Simulation summary

WMo<sub>5</sub> in C2/m, under biaxial strain of +3% in the (100) plane by MACE-MPA-0 (machine-learned potential) => mean atomic volume 16 A^3/atom
SrNbRu2Si2 in P4mm by PBE => mean atomic volume 20 A^3/atom
Hf<sub>5</sub>CN<sub>4</sub> in I4/mmm by PET-OMat-S (machine-learned potential) => mean atomic volume 12 A^3/atom
TiReS<sub>3</sub>Se in P3m1 by PBE+D3(BJ) => mean atomic volume 18 A^3/atom